DFT results

| formula | space group | theory | result | measured |
|---|---|---|---|---|
| Rb₃As₉P₂ | Pbcn | r2SCAN+rVV10 | density 3.69 g/cm3; formation energy ΔE_cp relative to the most competing phases 14 meV/atom; atomization energy per atom 2.98 eV/atom | - |
| Sc₅As₃Te₂ | R3̄m | r²SCAN | density 5.24 g/cm3; formation energy ΔE_cp relative to the most competing phases -1 meV/atom; atomization energy per atom 4.89 eV/atom; density of states at the Fermi level 0.38 per eV per atom | - |
| Na₂TlW₂Mo₂O₁₂ | Pmma | r²SCAN | density 7.12 g/cm3; formation energy ΔE_cp relative to the most competing phases 56 meV/atom; atomization energy per atom 5.56 eV/atom; density of states at the Fermi level 0.21 per eV per atom | - |
| Cu₂O | Pn3̄m | r²SCAN | density 6.21 g/cm3; formation energy ΔE_cp relative to the most competing phases 27 meV/atom; atomization energy per atom 4.03 eV/atom | density 6 g/cm³ (cubic, 298 K), cohesive energy 3.7721 eV per atom (0 K) |